First-principles data

Crystal  Space group  Case  Theory  Result
Cs$_{3}$RbSn$_{4}$Bi$_{2}$Sb$_{2}$  Cm, #8  1 + 1 superlattice  r2SCAN  mean distance from Bi to its 3 nearest neighbours 3.001 Å; mean distance from Sb to its 3 nearest neighbours 2.960 Å
Cs$_{2}$PdBiSb  Amm2, #38  1 + 1 superlattice  HSE06  mean distance from Bi to its 3 nearest neighbours 2.817 Å